Formula  Space group  Functional  Result
C13H15NO5  P-1  r2SCAN+rVV10  mean atoms-in-molecules (AIM) basin volume for C 8.4 Å³; mean atoms-in-molecules (AIM) basin volume for H 6.1 Å³; mean atoms-in-molecules (AIM) basin volume for O 14.0 Å³; mean atoms-in-molecules (AIM) basin volume for N 13.8 Å³
C20H17GeN  P-1  r2SCAN+rVV10  mean atoms-in-molecules (AIM) basin volume for N 22.8 Å³; mean atoms-in-molecules (AIM) basin volume for H 6.6 Å³; mean atoms-in-molecules (AIM) basin volume for Ge 12.1 Å³; mean atoms-in-molecules (AIM) basin volume for C 11.6 Å³